Simulation summary

Compound & Theory & Result & measured \\
\hline
cubic sodium molybdate & PBE0 & formation enthalpy -2.08 eV per atom & formation enthalpy -1466 kJ/mol (298 K) \\
3R-cuprous aluminate & r²SCAN+D4 & length of lattice vector a 2.835 Å; c 16.914 Å & a = 2.864, c = 16.95 Å (rhombohedral) \\